Simulation summary

[r2SCAN+rVV10] BaCa3O4 (barium calcium oxide) (Cmmm, #65): mean electron mass = 0.57 electron masses
[BEEF-vdW] MgBa5Te5S (Cm, #8) (remark: doubtful): mean electron mass = 0.45 electron masses
[rMS-RPBEl] carbon disulfide (CS2) (P4_2/mnm, #136) (remark: doubtful): mean electron mass = 1.64 electron masses
[PBEsol+D3(BJ)] GaInZnSe3Te (P1, #1), under uniaxial strain of -2.4% in the [100] direction: mean electron mass = 0.13 electron masses
[mBJ] GeSe2 (I-42d), at 8 GPa: mean electron mass = 0.38 electron masses
[PBEsol] Li2HCl (R-3m), +3% biaxial strain in the (0001) plane, other dimensions held: mean electron mass = 0.47 electron masses
[WC] SrCaTi4O10 (strontium calcium titanium oxide) (P1, #1), biaxially strained by -3% in the (100) plane: mean electron mass = 1.12 electron masses
[r2SCAN+D3(BJ)] magnesium metasilicate (MgSiO3) (P2_1/c, #14), +3% biaxial strain parallel to (100), zero out-of-plane strain: mean electron mass = 0.44 electron masses